Simulation summary

DFT-r2SCAN run on N_O in amorphous In-Ga-Zn-O (In:Ga:Zn = 10:1:1), charge +1, as N bonded to an O, with O bonded to In at 2.18 Å, In at 2.24 Å, In at 2.60 Å, and N bonded to Ga at 1.94 Å, In at 2.17 Å, In at 2.39 Å (remark: a learned potential made the glass) finished: d_O-N = 1.529 angstrom, harmonic frequency of the defect's highest localized mode with the host clamped = 781 cm⁻¹, q_Bader of that O = -0.92 e, q_Bader of that N = -0.89 e
DFT-r2SCAN run on N_O in amorphous In-Ga-Zn-O (In:Ga:Zn = 1:3:2), charge +1, as N bonded to an O, with O bonded to Ga at 1.88 Å, Zn at 2.15 Å, and N bonded to Ga at 1.92 Å, Ga at 1.96 Å, Zn at 2.10 Å (remark: a learned potential made the glass) finished: d_O-N = 1.535 angstrom, harmonic frequency of the defect's highest localized mode with the host clamped = 770 cm⁻¹, q_Bader of that O = -0.88 e, q_Bader of that N = -0.93 e